| Crystal | Space group | System | Method | Ionization energy [eV] |
|---|---|---|---|---|
| ordered Cd<sub>0.8</sub>Hg<sub>0.2</sub>S<sub>0.8</sub>Se<sub>0.2</sub> | Cm | (0 1 0)-oriented surface, d<sub>slab</sub> = 4.2 Å | AM05 | 5.79 |